Simulation summary

Formula & Symmetry & Case & Method & Remark & Result \\
\hline
amorphous InGaZnO₄ with a low mass density of 5.53 g cm⁻³ & - & O atom (bonded to 2 In and 1 Ga at 1.91 to 2.13 Å), quenched structure 6, no defects & LAK on r²SCAN geometries & such values missed their lab check; a learned potential made the glass & ¹⁷O quadrupolar coupling constant C_Q 4.50 MHz \\
the gas-phase dissociation InH2(NiPr2) → InH(NiPr2) + H & - & - & r²SCAN-D4//ωB97X-D3(BJ) & not checked against measurements & bond strength (BDE, 0 K) 2.89 eV \\
the gas-phase reaction HfCl3(OtBu) → HfCl3 + OtBu & - & - & a collision-limit estimate on PBE0-D3(BJ) & not checked against measurements & upper-bound log10 k(p→∞) at 200 °C, with k in s⁻¹ -36.9; upper-bound log10 k(p→∞) at 300 °C, with k in s⁻¹ -27.1; upper-bound log10 k(p→∞) at 400 °C, with k in s⁻¹ -20.2 \\
reaction cyclo[C(CH2CH3)CH2CH2CH2CH]* → cyclo[C(CH2CH3)CH2CH2CHCH]* + H* on Ni/Si-terminated NiSi(010) (axes b < a < c) & - & - & harmonic transition-state theory on optB88-vdW//rev-vdW-DF2 & the same calculation in rev-vdW-DF2 missed its lab check on barriers & log10(k_f/s⁻¹) at 200 °C 0.8; log10(k_f/s⁻¹) at 300 °C 2.9; log10(k_f/s⁻¹) at 400 °C 4.4; lg(k_rev/s⁻¹) at 300 °C, site-normalised, unit coverages 5.4; log10 of the reactive uptake coefficient per gas-surface collision at T = 300 °C -0.1 \\
polar Pca2₁ Hf₀.₅Zr₀.₅O₂ containing Cr on 18.8% of cation sites together with compensating O-site vacancies on 4.69% of O sites & - & fully relaxed, one Hf₁₃Zr₁₃Cr₆O₆₁ special quasirandom structure (SQS), single-domain, x_1 along the long axis and x_3 along P, with P referenced to fluorite & r2SCAN & not checked against measurements & piezoelectric stress constant e33 -1.88 C/m2; piezoelectric stress constant e31 -1.23 C/m2; piezoelectric stress constant e32 -0.99 C/m2; piezoelectric stress constant e15 -0.32 C/m2; piezoelectric stress constant e24 0.42 C/m2 \\
Si (silicon) & No. 227 & ordered In-for-Si substitution (1 per 16 Si sites), cell formula Si₁₅In, SG F4̄3m, charge 0 & RPBE & - & average lattice constant a (per host unit cell) 5.572 Å \\
monoclinic hafnium oxide & No. 14 & V_{O}–F_{O} center, charge -2, spin 1/2, on the O site with 4 Hf at a mean 2.20 Å and the O site with 3 Hf at a mean 2.08 Å, about C1 symmetry, nucleus: O with 4 Hf at 2.10 to 2.26 Å, 2.2 Å from the atom with the most spin & r²SCAN on HSE06 geometries & in a test radical the isotropic part was over 25% off the all-electron value & Fermi contact hyperfine coupling a_iso of ¹⁷O -6.25 MHz; electron–nuclear dipolar coupling constant T for ¹⁷O (A∥ = A_iso + 2T) -2.48 MHz \\
zinc-blende SiGe & No. 216 & C_{Si}, atomically ordered alloy, global-minimum geometry for each charge state q & DD-r²SCAN & the same atoms are lower as another defect; not checked against measurements & diagonal component of the isotropic elastic dipole tensor, P_11 = P_22 = P_33 (charge state 0, positive for lattice expansion) -12.0 eV \\
Ti₂CN & No. 141 & hydrogen hopping between interstitial positions, tunneling neglected, direction not specified & r²SCAN + harmonic transition-state theory & not checked against measurements; most of the impurity would be trapped at vacancies, so a measured diffusivity would be lower & diffusivity of deuterium relative to protium at 100 °C 0.30; diffusivity of deuterium relative to protium at 400 °C 0.52; diffusivity of deuterium relative to protium at 800 °C 0.64 \\
reconstructed hydroxylated (0001) surface of hexagonal La₂O₃ with 2.5 of its OH groups per nm² replaced by fluorine & - & 1.20 nm² supercell & r²SCAN+rVV10 & - & avg. Bader partial charge, added F on 3 La -0.82 e; mean length of the F-La bonds formed by added F with La coordination number 3 2.486 Å \\
monoclinic ZrO₂ of space group P21/c doped with Gd (6.25% of cation sites) and Ga (6.25% of cation sites), compensated by vacancies on 3.12% of O sites & - & 0 GPa, Zr₂₈Gd₂Ga₂O₆₂ quasirandom supercell, single configuration & PBEsol & not checked against measurements & direction-averaged optical permittivity 5.14 \\
T-phase (P42/nmc) ZrO₂ (101) film with 2 layers of metal ions and vacuum on both sides & - & top and bottom surfaces each with 4 H₂O added per 45 Å², Miller indices of the 3.6 × 3.6 × 5.2 Å cell & r²SCAN+rVV10 & not checked against measurements & ⟨q_Bader⟩ of cations in cation layer 1 (surface layer = 1, average of both faces) 2.69 e \\